Calculated properties

Within r2SCAN meta-GGA, Sr3Ca3RhPd2 [P-6] is found to have a formation energy of -0.4 eV per atom. orthorhombic bismuth oxide (BiO2) [Pbcn] was studied in r2SCAN meta-GGA, where its formation energy equals -1.1 eV per atom. Within r2SCAN meta-GGA, tetragonal Pt5Au4 intermetallic [I4/mmm] is found to have a formation energy of 0.1 eV per atom. monoclinic MoPo2O7 [P21/c] was studied in r2SCAN meta-GGA, where its formation energy equals -1.5 eV per atom. hexagonal ordered ZrW0.75Mo1.25 [P-6m2] was studied in r2SCAN meta-GGA, where its formation energy equals -0.1 eV per atom. tetragonal lanthanum lead antimonide (La8Pb5Sb) [I-4] was studied in r2SCAN+rVV10, where its formation energy equals -0.9 eV per atom. Within r2SCAN meta-GGA, double perovskite Ca2AlTaO6 is found to have a formation energy of -3.4 eV per atom. Within r2SCAN meta-GGA, hexagonal LiNiAl2 intermetallic [P63/mmc] is found to have a formation energy of -0.4 eV per atom. Within HSE06 hybrid DFT, orthorhombic ordered Ga0.5Al1.5O3 [Imm2] is found to have a formation energy of -2.8 eV per atom. Within r2SCAN meta-GGA, tetragonal rhodium tantalum oxide (RhTaO4) [P-421m] is found to have a formation energy of -2.2 eV per atom. orthorhombic palladium titanium tin oxide (PdTi3Sn12O32) [Fmmm] was studied in r2SCANh, where its formation energy equals -2.0 eV per atom. Within HSE06+D3, tetragonal Ba2ZnGaPO3 [P4/nmm] is found to have a formation energy of -2.0 eV per atom. EuZnIn12Se7S7 [P3] was studied in r2SCAN+rVV10, where its formation energy equals -0.6 eV per atom. Within r2SCAN meta-GGA, orthorhombic terbium silver selenide (TbAgSe2) [Pnma] is found to have a formation energy of -1.4 eV per atom. monoclinic cesium calcium zirconium oxide (Cs2CaZrO4) [P2/c] was studied in r2SCAN+rVV10, where its formation energy equals -2.8 eV per atom. Within r2SCAN+rVV10, monoclinic VO2F [Cc] is found to have a formation energy of -2.7 eV per atom.